{"formula": "AgHg6InSi4O4F24", "sg": "P1", "case": "(212) surface", "xc": "r2SCAN", "remark": "may be polar", "surface energy [J/m2]": 0.38}